First-principles data

NaPdP2 [C2/c] by r2SCAN => magnetic moment 0.00 μB per atom
Sr2Sc5In3O2 [I4/mmm] by r2SCAN => magnetic moment 0.00 μB per atom
orthorhombic cobalt sesquioxide [Fddd, #70] by r2SCAN => magnetic moment 0.00 μB per atom
tetragonal ScCaGe [P4/nmm, #129] by r2SCAN => magnetic moment 0.33 μB per atom
monoclinic AlCaGeN3 [P2_1, #4] by r2SCAN+rVV10 => magnetic moment 0.00 μB per atom
orthorhombic strontium tetraborate [Pmn2_1, #31] by r2SCAN => magnetic moment 0.00 μB per atom
InO(NO3) [Aem2] by rev-vdW-DF2 => magnetic moment 0.00 μB per atom
hexagonal GaSrSbO [P6_3mc, #186] by r2SCAN+rVV10 => magnetic moment 0.00 μB per atom
scheelite-type barium tungstate by r2SCAN+rVV10 => magnetic moment 0.00 μB per atom
rhombohedral GaInS3 [R3m, #160] by r2SCAN+rVV10 => magnetic moment 0.00 μB per atom
hexagonal Sc2CI [P6_3/mmc, #194] by r2SCAN+rVV10 => magnetic moment 0.00 μB per atom
Pd6Au3H [Pmmn] by r2SCAN => magnetic moment 0.00 μB per atom
tetragonal ZnHf2GeSi2Se [P4/nmm, #129] by r2SCAN => magnetic moment 0.00 μB per atom
Pt5Ag [Pmmn] by r2SCAN (remark: the magnetic order is undecided) => magnetic moment 0.14 μB per atom
La24Cu7MnO48 [C2/m] by r2SCAN+U (remark: the magnetic order is undecided) => magnetic moment 0.05 μB per atom
trigonal Zr10Sc7Li4N19 [P3m1, #156] by r2SCAN => magnetic moment 0.00 μB per atom
orthorhombic Al2CuNdLa2O9 [Imma, #74] by r2SCAN (remark: 4f moments left out) => magnetic moment 0.00 μB per atom
Bi2Te3 [P-3m1] by r2SCAN+rVV10 => magnetic moment 0.00 μB per atom
trigonal Sc9K2CsTe12 [P-3m1, #164] by r2SCAN+rVV10 => magnetic moment 0.00 μB per atom
trigonal Sc6CsTe6Se3 [P-31m, #162] by r2SCAN+rVV10 => magnetic moment 0.00 μB per atom
monoclinic CdP2H [C2/c, #15] by r2SCAN => magnetic moment 0.00 μB per atom
cubic Zn7CdSe8 [F-43m, #216] by HSE06 => magnetic moment 0.00 μB per atom
tetragonal Na2SiTe3 [P4_2/mcm, #132] by r2SCAN => magnetic moment 0.00 μB per atom
orthorhombic Ba3GeO [Pbcm, #57] by r2SCAN+rVV10 => magnetic moment 0.00 μB per atom
cubic Rh2Ga2Cu3LaO12 [Pn-3, #201] by r2SCAN => magnetic moment 0.00 μB per atom
triclinic SnAl23B8N32 [P1, #1] by r2SCAN => magnetic moment 0.00 μB per atom
tetragonal AlMg2AgTe4 [I-42m, #121] by r2SCAN+rVV10 => magnetic moment 0.00 μB per atom
monoclinic BeB2O4 [Cc, #9] by r2SCAN => magnetic moment 0.00 μB per atom
Mo2Te3S [P-6m2] by r2SCAN+rVV10 => magnetic moment 0.00 μB per atom
tetragonal GaScSr2SiO3 [P4/nmm, #129] by r2SCAN+rVV10 => magnetic moment 0.00 μB per atom
Li5Ag3Sn4O12 [C2/m] by r2SCAN+rVV10 => magnetic moment 0.00 μB per atom
orthorhombic BiMg2RbTe [Pnma, #62] by r2SCAN+rVV10 => magnetic moment 0.00 μB per atom